Simulation summary

CH$_2$OH(ads) → CH$_2$(ads) + OH(ads) on Ru(10$\bar{1}$1) by rev-vdW-DF2 (remark: this method missed its lab check) -> activation barrier from the adsorbed reactant 0.47 eV
the reaction Mo(C6H6)2* → Mo(cyclo[CCHCHCHCHCH])(C6H6)* + H* on Mo(110) precovered with 9.1 NH per nm², 1.75 nm² cell by RPBE//rev-vdW-DF2 (remark: the layer rearranges into a higher form than its reference, and a lower one may exist; the barrier may be too high, as the path starts above the reactants' lowest state; the reactant is unbound in this method, so this means little) -> activation barrier from the adsorbed reactant 0.96 eV